Compound  Symmetry  Case  Theory  Result
(301) KInTe₂ surface  I4/mcm, no. 140  -  r²SCAN  surface energy σ 0.27 J m-2
K₂Ba₂Te₃  I2₁3, no. 199  -  r²SCAN+rVV10  weighted surface energy of the Wulff shape 0.48 J m-2; flatness of the equilibrium crystal habit 1; particle elongation (Gibbs–Wulff construction) 1; sphericity of the Wulff shape 0.98; formation energy at a particle size of 5 nm -1.542 eV per atom
BeCN₂  Cmc2₁, no. 36  -  r²SCAN+rVV10  incompressibility 205 GPa
Cs2InAlF6  Fm-3m  -  r²SCAN+rVV10  average volume per atom 17.9 Å3/atom
(20-21) CaIr₂P₂ surface  P3₂21, no. 154  -  r²SCAN  surface energy σ 1.28 J m-2
Na2Ba2YB3N6  Fmmm  (001) surface  r²SCAN  ionisation energy 2.41 eV
GaSi₂O₄(AsO₄)  P3₂, no. 145  -  r²SCAN+rVV10  hole self-trapping energy 1.01 eV; depth of the in-gap state of the self-trapped hole 2.40 eV
Cs₃SbS₄  Pnma, no. 62  -  r²SCAN+rVV10  calculated E_gap 2.68 eV
MgIr₂Sn₂  P-3m1, no. 164  -  r²SCAN  crystallographic density Dx 11.42 g/cm^3; signed distance to the hull of all other phases (positive above) 24 meV/atom; cohesive energy 4.84 eV per atom; DOS at the Fermi level 0.37 per eV per atom
ordered Dy₂Te₀.₅Se₂.₅  Fdd2, no. 43  Mg incorporated on the Dy sublattice (MgDy)  the study of a defect (r²SCAN+rVV10, against HSE06's band edges, with one trapped carrier's self-interaction removed)  defect formation energy for a midgap Fermi level, minimized over the allowed atomic chemical potentials 0.74 eV
KCuZnTiSe₃S  Ama2, no. 40  P incorporated on the S sublattice (PS)  the study of a defect (r²SCAN, against HSE06's band edges, with one trapped carrier's self-interaction removed)  defect formation energy for a midgap Fermi level, minimized over the allowed atomic chemical potentials 2.39 eV
LaWB₄  Cmmm, no. 65  compare: mixture  BEEF-vdW  E_f (BEEF-vdW) -0.458 eV per atom; formation energy uncertainty from the BEEF-vdW ensemble 0.077 eV per atom; spread of ΔE = E − E(competing-phase mixture) 27 meV/atom; proportion of ensemble members predicting it to be more stable than the competing-phase mixture 18 %
BaCa2NTe  P4/mmm  -  GGA-PBEsol  formation enthalpy -1.03 eV per atom
Os2Be2AlSiH  P1  -  r²SCAN  magnetic moment 0.00 μB/atom
La₂TiVO₆  P2₁/c, no. 14  -  r²SCAN  incompressibility 176 GPa
Ge3As2Te6  R-3m  -  rev-vdW-DF2  average volume per atom 27.4 Å3/atom
Ca₆Ni₁₆Si₇  R3m, no. 160  -  r²SCAN  formation enthalpy -0.46 eV per atom
wurtzite-derived BeSiN₂  -  -  evGW0 from r²SCAN  evGW0 direct band gap 7.76 eV
Sc5GeTa18S36  P312  -  r²SCAN+rVV10  incompressibility 97 GPa
Na₂Ca(O₂)₂  C2/c, no. 15  -  r²SCAN  average volume per atom 12.7 Å3/atom
BaNiSnSe₂S₂  P4/nbm, no. 125  -  r²SCAN  formation enthalpy -1.00 eV per atom
Co₂AlSi₃  Pn-3m, no. 224  -  r²SCAN, from the Fermi surface  average plasma frequency ωp 4.19 eV
(210) Ba₄Sr₄Zn₄TaW₃O₂₄ surface  P-43m, no. 215  -  r²SCAN  surface energy σ 1.01 J m-2
Ba₂AgO₃  Immm, no. 71  -  r²SCAN+rVV10  calculated E_gap 0.00 eV